{"formula": "Pt2CoMn", "sg": "Pmmm, no. 47", "case": "ε = -3.6% along [100], all other strain components zero", "xc": "PET-OMat-S (machine-learned potential)", "ΔE vs. the undeformed cell [meV per atom]": 37.43, "σ (uniaxial, tension positive) [GPa]": -30.02}
{"formula": "BaTeF6", "sg": "Fdd2, no. 43", "case": "uniaxial strain ε = +1% along [010]", "xc": "PET-OMat-S (machine-learned potential)", "ΔE vs. the undeformed cell [meV per atom]": 0.222, "σ (uniaxial, tension positive) [GPa]": 0.423}
{"formula": "cubic cadmium selenide", "sg": "F-43m, no. 216", "case": "ε = +3% along [001], all other strain components zero", "xc": "bond-order (force field)", "ΔE vs. the undeformed cell [meV per atom]": 5.647, "σ (uniaxial, tension positive) [GPa]": 2.123}
{"formula": "Mo4SSe3Te4", "sg": "P3m1, no. 156", "case": "under biaxial strain of -0.8% in the (0001) plane", "xc": "PET-OMat-S+D3(BJ) (machine-learned potential)", "ΔE vs. the undeformed cell [meV per atom]": 1.660, "mean in-plane stress (negative in compression) [GPa]": -1.582}
{"formula": "HfZrSn2S8", "sg": "P3m1", "case": "-0.8% biaxial strain in the (0001) plane", "xc": "PET-OMAD-S+D3(BJ) (machine-learned potential)", "ΔE vs. the undeformed cell [meV per atom]": 1.470, "mean in-plane stress (negative in compression) [GPa]": -1.415}
{"formula": "InAlAsBi", "sg": "Pmm2, no. 25", "case": "(100) biaxial strain, ε∥ = -3%, ε⊥ = 0", "xc": "RPBE", "ΔE vs. the undeformed cell [meV per atom]": 19.73, "mean in-plane stress (negative in compression) [GPa]": -3.389}
{"formula": "AlGaIn2O6", "sg": "P-6m2, no. 187", "case": "(0001) biaxial strain, ε∥ = +2%, ε⊥ = 0", "xc": "r2SCAN", "ΔE vs. the undeformed cell [meV per atom]": 12.07, "mean in-plane stress (negative in compression) [GPa]": 8.339}
{"formula": "Li6PBi", "sg": "P-6m2, no. 187", "case": "under biaxial strain of -1.5% in the (0001) plane", "xc": "PET-OMAD-S (machine-learned potential)", "ΔE vs. the undeformed cell [meV per atom]": 2.369, "mean in-plane stress (negative in compression) [GPa]": -1.491}
{"formula": "B20 nickel monosilicide", "sg": "P213, no. 198", "case": "uniaxial strain ε = +1.2% along [001]", "xc": "PET-OMat-S (machine-learned potential)", "ΔE vs. the undeformed cell [meV per atom]": 0.374, "σ (uniaxial, tension positive) [GPa]": 0.879}
{"formula": "GaRhLi2", "sg": "F-43m, no. 216", "case": "under biaxial strain of +1.5% in the (001) plane", "xc": "PET-OMat-S (machine-learned potential)", "ΔE vs. the undeformed cell [meV per atom]": 1.529, "mean in-plane stress (negative in compression) [GPa]": 1.234}
{"formula": "beryllium oxide (BeO)", "sg": "F-43m, no. 216", "case": "under biaxial strain of -1.6% in the (111) plane", "xc": "PET-OMat-S (machine-learned potential)", "ΔE vs. the undeformed cell [meV per atom]": 5.765, "mean in-plane stress (negative in compression) [GPa]": -8.502}
{"formula": "AlGaInSb3", "sg": "P3m1, no. 156", "case": "(0001) biaxial strain, ε∥ = +1.5%, ε⊥ = 0", "xc": "AM05", "ΔE vs. the undeformed cell [meV per atom]": 4.118, "mean in-plane stress (negative in compression) [GPa]": 1.577}
{"formula": "WVZrC2", "sg": "R3m, no. 160", "case": "(0001) biaxial strain, ε∥ = +2.4%, ε⊥ = 0", "xc": "PET-OMat-S (machine-learned potential)", "ΔE vs. the undeformed cell [meV per atom]": 20.72, "mean in-plane stress (negative in compression) [GPa]": 10.90}
{"formula": "ferroelectric lithium tantalate", "case": "(0001) biaxial strain, ε∥ = +2.4%, ε⊥ = 0", "xc": "PET-OMat-S (machine-learned potential)", "ΔE vs. the undeformed cell [meV per atom]": 9.325, "mean in-plane stress (negative in compression) [GPa]": 5.337}
{"formula": "InScN2", "sg": "P-6m2, no. 187", "case": "ε = +3.6% along [0001], all other strain components zero", "xc": "PBE", "ΔE vs. the undeformed cell [meV per atom]": 10.43, "σ (uniaxial, tension positive) [GPa]": 6.292}
{"formula": "BaNCSCl", "sg": "P21/m", "case": "+3% uniaxial strain along [010]", "xc": "PBEsol", "ΔE vs. the undeformed cell [meV per atom]": 1.891, "σ (uniaxial, tension positive) [GPa]": 0.928}